First-principles data

the reaction Ru(acac)2(CO)2(g) → Ru(s) + 3 C2H2(g) + 6 CO(g) + 4 H2(g), acac: acetylacetonate by CCSD(T) with measured sublimation enthalpies -> ΔrH(298 K) 11.45 eV
the reaction Rh(CH2CHCH2)3(g) + 18 HCOOH(g) → Rh(s) + 27 CO(g) + 33/2 H2(g) + 9 H2O(g) by CCSD(T) with measured sublimation enthalpies -> ΔrH(298 K) 13.75 eV
the reaction Sc(Me-amd)Cp2(g) + 5/2 [AlCl3]2(g) + 7 H2(g) → Al3Sc(s) + Al(Me-amd)Cl2(g) + AlCp(g) + CpH(g) + 13 HCl(g), Me-amd: N,N'-dimethylacetamidinate by ωB97M(2) with measured sublimation enthalpies and rev-vdW-DF2's formation energy of the solid (remark: the same calculation in ωB97M-V missed its lab check) -> ΔrH(298 K) 18.09 eV
reaction Mo(PF3)6(g) + 12 (CH3)3CNH2(g) → Mo(s) + 12 CH3C(CH2)CH3(g) + 6 N2(g) + 6 PH3(g) + 18 HF(g) by ωB97M(2) with measured sublimation enthalpies (remark: the same calculation in ωB97M-V missed its lab check) -> ΔrH(298 K) 25.53 eV
reaction Ir(CH2CHCH2)3(g) + 21/2 O2(g) → Ir(s) + 9 CO2(g) + 9/2 H2(g) + 3 H2O(g) by ωB97M-V with measured sublimation enthalpies (remark: this method missed its lab check) -> ΔrH(298 K) -45.65 eV
net ALD reaction Mo(CO)6(g) + 2 SiH3N(CH3)2(g) → MoSi2(s) + 2 H2(g) + 6 CO(g) + 2 HN(CH3)2(g) by ωB97M-V with measured sublimation enthalpies and rev-vdW-DF2's formation energy of the solid (remark: this method missed its lab check) -> ΔrH(298 K) 1.12 eV